B3 magnesium selenide (at 0.5 GPa) was studied in HSE06, where its calculated direct gap E<sub>g</sub>,dir equals 3.701 eV. As measured, MgSe (zinc blende, F-43m) at ambient pressure has a band gap of 4.05 eV (300 K).